Computed values

Within r2SCAN on r2SCAN+rVV10 geometries, a C atom (bonded to O and 2 C; one of 2 alike) of intact adsorbed acetylacetone (enol) on a-HfO2 with F coverage of 6.7 nm⁻² (adsorption density 0.84 nm⁻²) (remark: one small patch, and a learned potential made the glass; the surface is metastable, as it has a lower form) is found to have a C Bader charge (ground state) of 0.48 e.
A C atom (in C3H9O4Si; bonded to 3 H and O) of the adsorbed product of the step O-SiHMe(OEt)* + O3 → O-SiH(OEt)(OOOMe)* (earlier: SiHMe(OEt)2 binds at O-H and loses OEt as EtOH) on α-cristobalite SiO2(101) with 4.9 single silanols per nm² (coverage 0.61 per nm²) was studied in r2SCAN on r2SCAN+rVV10 geometries (remark: the product may have lower forms), where its C Bader charge (ground state) equals 0.50 e, its net Bader charge of the core-ionized carbon atom, core-hole charge included equals -0.60 e and its Bader electrons gained by the adsorbate upon core-hole creation (overestimates the charge transfer) equals 0.05.